DFT results

Na₂Te (space group Fm3̄m, #225) (-3% [001] uniaxial strain, lateral dimensions fixed) was studied in PBE, where its ΔE vs. the undeformed cell equals 3.959 meV/atom and its axial stress under uniaxial loading (tensile positive) equals -1.053 GPa.
Within LDA, Zn₂SSe (space group P4̄m2, #115) ((001) biaxial strain, ε∥ = +4.5%, ε⊥ = 0) is found to have a ΔE vs. the undeformed cell of 39.71 meV/atom and an average in-plane stress (σxx + σyy)/2 (tensile > 0) of 6.340 GPa.
B3 AlP (+2% (001) biaxial strain) was studied in MACE-MPA-0 (machine-learned potential), where its ΔE vs. the undeformed cell equals 5.757 meV/atom and its average in-plane stress (σxx + σyy)/2 (tensile > 0) equals 2.208 GPa.
Within CHGNet 0.3.0 (machine-learned potential), zincblende BeTe (ε_[111] = -2%, uniaxial) is found to have a ΔE vs. the undeformed cell of 2.111 meV/atom and an axial stress under uniaxial loading (tensile positive) of -1.479 GPa.
ScInN₂ (space group R3̄m, #166) (sheared by +3.6% between the [0001] and [11̄00] axes) was studied in PBE, where its ΔE vs. the undeformed cell equals 3.767 meV/atom and its shear stress equals 2.714 GPa.
Within LDA, ScAlN2 (space group P3m1) (+2.4% biaxial strain in the (0001) plane) is found to have a ΔE vs. the undeformed cell of 4.589 meV/atom and an average in-plane stress (σxx + σyy)/2 (tensile > 0) of 1.713 GPa.
Within PBE, Ca₂ZnN₂ (space group I4/mmm, #139) (+0.8% (001) biaxial strain) is found to have a ΔE vs. the undeformed cell of 0.799 meV/atom, an average in-plane stress (σxx + σyy)/2 (tensile > 0) of 1.234 GPa and a harmonic average of the effective mass of holes over crystal directions of 0.760 m_e.
HfSiC₂ (space group R3m, #160) (ε_[0001] = -2%, uniaxial) was studied in MACE-MPA-0 (machine-learned potential), where its ΔE vs. the undeformed cell equals 3.956 meV/atom and its axial stress under uniaxial loading (tensile positive) equals -4.768 GPa.
Within LDA, Ca3NSb (space group Pm-3m) (+1.6% uniaxial strain along [001], other dimensions held) is found to have a ΔE vs. the undeformed cell of 2.292 meV/atom and an axial stress under uniaxial loading (tensile positive) of 2.228 GPa.
Within Stillinger-Weber (force field), zinc-blende ZnS (space group F-43m) (-1% biaxial strain in the (001) plane) is found to have a ΔE vs. the undeformed cell of 1.160 meV/atom and an average in-plane stress (σxx + σyy)/2 (tensile > 0) of -0.984 GPa.
Within PBEsol, delafossite CuAlO2 (space group R-3m) (-2% biaxial strain in the (0001) plane) is found to have a ΔE vs. the undeformed cell of 9.530 meV/atom and an average in-plane stress (σxx + σyy)/2 (tensile > 0) of -7.634 GPa.
fcc Ti (+1.6% (111) biaxial strain) was studied in GFN1-xTB (tight binding), where its ΔE vs. the undeformed cell equals 8.949 meV/atom and its average in-plane stress (σxx + σyy)/2 (tensile > 0) equals 3.748 GPa.